First-principles data

With hybrid DFT (HSE06), we obtain for the (110) surface of AgCuAl3 [I4mm] (4.0 Å film) (remark: doubtful: it includes the strain energy of another functional's geometry) a γ_surf of 1.12 J m⁻².
With rSCAN, we obtain for a neutral Se-site vacancy (V_Se) (site 1 of 3) in monoclinic SSeZn2 [No. 8] (relative to the pure elements, supercell of 36 atoms) (remark: doubtful: it includes the strain energy of another functional's geometry) a formation energy of 3.95 eV.
With DFT (PBEsol), we obtain for the (100) surface of Sc2CoSi2 [P4/mbm] (6.1 Å film) a near-Fermi-level density of states (DOS, window half-width ≈ 0.2 eV) of 1.014 states/eV per atom.
Calculations on In replacing Hg (In_Hg) in B2 CaHg (1 out of 16) with DFT (r2SCAN) yield an a-axis lattice constant of 3.766 Å, a mean distance between the dopant and its 8 nearest neighbours of 3.297 Å and a volume change per atom of 0.512 %.
Calculations on a neutral La interstitial in Sr2LaNbN4 [Pmn21] (32-atom cell, from the pure elements) with MS2 (remark: doubtful: it includes the strain energy of another functional's geometry) yield a formation energy of 3.62 eV.
With MACE-MPA-0 (machine-learned potential), we obtain for orthorhombic SSc3Se2 [No. 71] a modulus of rigidity (Hill average) of 43.67 GPa, an E_Hill of 110.2 GPa, a Poisson's ratio (Voigt–Reuss–Hill average) of 0.262, a longitudinal wave speed cL in a polycrystal of 5.436 km/s, a transverse wave speed cT in a polycrystalline solid of 3.087 km/s and an elastic Debye temperature θD of 378.8 K.
Calculations on a (11-20)-oriented surface of trigonal N2PU2 [No. 164] (3.7 Å thick film) with DFT (PBEsol) yield a work function Φ of 2.97 eV.
With HSE06@PBE, we obtain for YSiGeTaO8 [I-4m2] a calculated Eg of 5.51 eV.
Calculations on a (100)-oriented surface of orthorhombic AlAsIn2N2 [No. 44] (7.3 Å thick film) with hybrid DFT (HSE06) yield an ionisation energy of 5.76 eV.
Calculations on Ta substituting for Zr in Zr2Co3Si4 [P21/c] (1 in 8) with DFT (r2SCAN) yield a near-Fermi-level density of states (DOS, window half-width ≈ 0.4 eV) of 0.491 states/eV per atom.
Calculations on a (10-10)-oriented surface of trigonal Au2Cu3InSn6 [No. 164] (7.4 Å thick film) with DFT (PBEsol) yield a work function Φ of 4.34 eV.
Calculations on a neutral B-site vacancy (V_B) in rhombohedral B6Ba2O12Pb [No. 148] (42-atom simulation cell) with hybrid DFT (HSE06) yield a calculated max. energy gap near EF of 2.114 eV, a calculated E_gap (HOMO-LUMO) of 2.114 eV, a net spin magnetisation per cell of 1 Bohr magnetons and a largest atomic spin magnetic moment of 0.560 Bohr magnetons.
Calculations on hexagonal La2Ni2PSb [No. 187] with TASK yield a near-Fermi-level density of states (DOS, window half-width ≈ 0.4 eV) of 0.437 states/eV per atom.
With DFT (PBEsol), we obtain for Ni substituting for Ag (site 7 of 8) in AuAg8In3 [P3m1] (1 in 32) (remark: doubtful) a substitution energy of 0.72 eV.
With AM05, we obtain for a neutral Al-on-As antisite (Al_As) (site 2 of 4) in rhombohedral Al7As4P3 [No. 160] (relative to the pure elements, supercell of 56 atoms) (remark: doubtful: it includes the strain energy of another functional's geometry) a formation energy of 3.50 eV.
Calculations on Co substituting for Pd (next to 8 Pd and 4 Sc) in ScHfPd6 [P4/mmm] (1 in 24) with DFT (PBEsol) yield a spin polarization P close to the Fermi level of -37.60 %, a net spin magnetisation per cell of 1.731 Bohr magnetons and a largest atomic spin magnetic moment of 1.453 Bohr magnetons.
Calculations on a neutral Ta-on-Fe antisite (Ta_Fe) in rhombohedral FeMg2O6Ta [No. 146] (40-atom simulation cell) with hybrid DFT (HSE06) (remark: not the ground state) yield a calculated max. energy gap near EF of 2.233 eV, a calculated E_gap (HOMO-LUMO) of 0.042 eV, a net spin magnetisation per cell of 13 Bohr magnetons and a largest atomic spin magnetic moment of 3.740 Bohr magnetons.
Calculations on a (110)-oriented surface of cubic CrIrTiZn [No. 216] (8.5 Å thick film) with DFT (r2SCAN) (remark: doubtful) yield a γ_surf of 2.35 J m⁻².
With DFT (r2SCAN), we obtain for N replacing O (N_O) in tetragonal Cl2OPd2 [No. 141] (dopant: N, 12.5%) an a-axis lattice constant of 6.389 Å, a cell parameter along the c axis of 9.794 Å, a mean distance between the dopant and its 4 nearest neighbours of 1.928 Å and a volume change per atom of -0.189 %.
With hybrid DFT (HSE06), we obtain for a (110)-oriented surface of monoclinic AgO8Pd4 [No. 12] (10.4 Å thick film) a work function Φ of 6.93 eV.
With DFT (r2SCAN), we obtain for W replacing As (W_As) in rhombohedral As2BaMg2O8 [No. 148] (1 out of 8) an a-axis lattice constant of 5.034 Å, a cell parameter along the c axis of 23.31 Å, a mean distance between the dopant and its 4 nearest neighbours of 1.842 Å and a volume change per atom of 0.778 %.
Calculations on P substituting for C (site 3 of 3) in Ti4Cr2C3N3 [P3m1] (1 in 12) with DFT (PBEsol) yield an a-axis lattice constant of 3.002 Å, a cell parameter along the c axis of 14.46 Å, a mean distance between the dopant and its 6 nearest neighbours of 2.314 Å and a volume change per atom of 1.586 %.
Calculations on a neutral Ga-on-N antisite (Ga_N) in hexagonal CuGaN2Ti4 [No. 187] (32-atom simulation cell) with hybrid DFT (HSE06) yield a near-Fermi-level density of states (DOS, window half-width ≈ 0.4 eV) of 0.422 states/eV per atom.
With DFT (r2SCAN), we obtain for a (100)-oriented surface of tetragonal PuSbTe [No. 129] (6.4 Å thick film) a near-Fermi-level density of states (DOS, window half-width ≈ 0.2 eV) of 0.812 states/eV per atom, a spin polarization P close to the Fermi level of 51.58 % and a largest atomic spin magnetic moment of 4.935 Bohr magnetons.